Computed values

L12 Fe3Ga
functional: r2SCAN
bulk modulus: 175 GPa

V3Co20B6 (#225)
functional: r2SCAN
bulk modulus: 240 GPa

Li3MgGeP3 (C2221)
functional: r2SCAN
bulk modulus: 53 GPa

Ni2Si3 (#194)
functional: r2SCAN
bulk modulus: 173 GPa

Sc5Os2In4 (#55)
functional: r2SCAN+rVV10
bulk modulus: 95 GPa

(NH4)4NbW4O15 (#81)
functional: r2SCAN
bulk modulus: 216 GPa

BaGe2Te3Se2 (Fd-3m)
functional: r2SCAN+rVV10
bulk modulus: 29 GPa

BeCdZn2P4 (#4)
functional: r2SCAN
bulk modulus: 83 GPa

Ca5Tm10H4O10F16 (#164)
functional: PBEsol
bulk modulus: 107 GPa

rutile HfO2
functional: PBEsol
bulk modulus: 222 GPa
experimental value: HfO2 (PbCl2 type, Pnma): bulk modulus 340 GPa

CsBa5Ta4Nb2O18 (#47)
functional: PBEsol
bulk modulus: 192 GPa

MgTi(PO4)2 (#12)
functional: r2SCAN
bulk modulus: 89 GPa

orthorhombic SrCuO2
functional: r2SCAN+U
bulk modulus: 101 GPa

In11HfSn4O24 (#5)
functional: r2SCAN+rVV10
bulk modulus: 147 GPa

MgNiO3 (#148)
functional: r2SCAN+U+rVV10
bulk modulus: 191 GPa

Sn2SbAs (#166)
functional: r2SCAN
bulk modulus: 64 GPa